First-principles data

[transition-state theory on ωB97M-V//r2SCAN+rVV10] methylated amorphous SiO2 as a model for SiOCH, with 2.8 Si–CH3 nm⁻² and 1.4 OH nm⁻², tricarbonyl(1,3-cyclohexadiene)ruthenium adsorbed on a full inhibitor layer of butylphosphonic acid (bound by BuPO3H2 + OH* → PC4H10O3* + H2O; 0.7 per nm²), 1.45 nm² cell (remark: not checked against measurements; one patch of a glass that a learned potential made; the slab may have a lower form; with estimated vibrations): Arrhenius desorption activation energy of the intact molecule at 250 °C = 0.64 eV, log10 of the rate coefficient for molecular desorption in s⁻¹ at 150 °C = 10.4, log10 of the rate coefficient for molecular desorption in s⁻¹ at 250 °C = 11.9, log10 of the rate coefficient for molecular desorption in s⁻¹ at 350 °C = 12.9
[transition-state theory on r2SCAN+rVV10] bare copper(111), iodoethane adsorbed, 0.88 nm² cell: Arrhenius desorption activation energy of the intact molecule at 250 °C = 0.78 eV, log10 of the desorption prefactor of the molecularly adsorbed species in s⁻¹ at 250 °C = 16.0, log10 of the rate coefficient for molecular desorption in s⁻¹ at 150 °C = 6.7, log10 of the rate coefficient for molecular desorption in s⁻¹ at 250 °C = 8.5, log10 of the rate coefficient for molecular desorption in s⁻¹ at 350 °C = 9.7, log10 of the rate coefficient for molecular desorption in s⁻¹ at 450 °C = 10.5
[transition-state theory on optB88-vdW//r2SCAN+rVV10] bare tungsten(110), MoCl5 adsorbed on a full inhibitor layer of butyl(dimethylamino)dimethylsilane (bound by SiMe2(nBu)(NMe2) → SiC8H20N* + ½ H2; 2.0 per nm²), 1.48 nm² cell (remark: not checked against measurements; its electronic state is in doubt; the inhibitors move aside, over an unknown barrier; with estimated vibrations): Arrhenius desorption activation energy of the intact molecule at 400 °C = 5.23 eV, log10 of the rate coefficient for molecular desorption in s⁻¹ at 250 °C = -31.8, log10 of the rate coefficient for molecular desorption in s⁻¹ at 400 °C = -20.5, log10 of the rate coefficient for molecular desorption in s⁻¹ at 550 °C = -13.4
[transition-state theory on ωB97M-V//r2SCAN+rVV10] a-Al2O3 with a surface OH coverage of 7.2 per nm², Mo(CO)6 adsorbed on a full inhibitor layer of CF3COOH (bound by CF3COOH + OH* → C2O2F3* + H2O; 3.6 per nm²), 1.11 nm² cell (remark: not checked against measurements; one patch of a glass that a learned potential made; the slab has a lower form; with estimated vibrations): Arrhenius desorption activation energy of the intact molecule at 250 °C = 0.54 eV, log10 of the rate coefficient for molecular desorption in s⁻¹ at 150 °C = 10.0, log10 of the rate coefficient for molecular desorption in s⁻¹ at 250 °C = 11.2, log10 of the rate coefficient for molecular desorption in s⁻¹ at 350 °C = 12.1